Task: estimate the HSE06 ΔSCF on r2SCAN+rVV10 geometries result for a C atom (bonded to 3 H and C; one of 3 alike) of intact adsorbed AlEt3 on hydroxylated monoclinic HfO2(-111), with 2.3 terminal OH and 2.3 bridging OH per nm² (coverage 0.76 per nm²) (remark: not checked against measurements; a bond of the surface opens).
Answer: C 1s chemical shift ΔE$_b$ against C with 3 H and one C as neighbours in a free triethylaluminium (TEAl) molecule -1.05 eV